| formula | symmetry | method | remark | heat of formation [eV atom⁻¹] |
|---|---|---|---|---|
| HfRuN | No. 6 | PET-OMat-S (machine-learned potential) | - | -0.59 |
| chromium disulfide | No. 164 | MACE-MPA-0 (machine-learned potential) | doubtful: it includes the strain energy of another functional's geometry | -0.51 |